Simulation summary

Within SG4, HfMoGe$_{4}$ (C2/m) is found to have an E$_{f}$ of -0.39 eV per atom.
Si$_{11}$C (P3m1) was studied in optB88-vdW, where its E$_{f}$ equals 0.17 eV per atom.
Within WC, SrHfPt2 (P4/mmm) is found to have a N(E) within ~0.2 eV of E$_{F}$ of 0.550 states/eV per atom and a Fermi velocity averaged over the Fermi surface of 4.981 10⁵ m/s.
Ni$_{5}$In (C2/m) was studied in HSE06 hybrid DFT (remark: doubtful: the cell isn't fully relaxed), where its net magnetic moment μ equals 0.69 μB/atom.